Computed values

With PBE+D3(BJ), we obtain for WSSe (P-3m1) a lowest Γ-point phonon frequency excluding acoustic modes (imaginary reported as negative) of 27.90 cm⁻¹, an average high-frequency dielectric constant of 12.39 and a zero-frequency electronic refractive index (directional average) of 3.519.

Calculations on Mg2PCl (R3m) ((0001)-plane biaxial strain: -2.4%) with MACE-MPA-0 (machine-learned potential) yield a lowest Γ-point phonon frequency excluding acoustic modes (imaginary reported as negative) of 38.11 cm⁻¹.